Calculated properties

compound & space group & case & functional & remark & result \\
\hline
ZrTiNbN₃ & Imm2 & - & GGA-PBEsol & - & mean atomic volume 10.6 A^3/atom \\
Li₂Pd₇Pt₅Cd₂ & I4̄2m & - & GGA-PBEsol & - & N(E) within ~0.4 eV of EF 0.786 states/eV per atom; ΔE_mix vs. P4/mmm LiPt₆Cd and P4/mmm LiPd₆Cd -11.74 meV atom⁻¹ \\
Hf2GeSiO8 & I-4 & neutral Ge-on-Hf antisite (site 2 of 2), 24-atom cell, from the pure elements & GGA-PBEsol & doubtful & E_f 8.41 eV \\
H₄NF & P6₃mc & S_N defect, 1 in every 6 substituted & GGA-PBEsol & - & calculated widest band gap in the vicinity of the Fermi level 4.877 eV; calculated energy gap between occupied and unoccupied states 0.000 eV \\
ordered Sc₀.₅Al₀.₂₅In₀.₂₅N & Pmmm & - & GGA-PBE & - & electron effective mass m* 0.28 m0 \\
ordered Ta₀.₅Nb₀.₅N & Pmma & Zr_Nb defect, 1 in every 8 substituted & GGA-PBE & - & energy of substitution -0.97 eV \\
Ga2NAs & P3m1 & (11-20) surface, 3.6 Å film & RPBE & - & ionization energy 5.19 eV \\
YSc₂N₃(110) & I4/mmm & 9.3 Å thick layer & GGA-PBEsol & - & electron work function 3.26 eV \\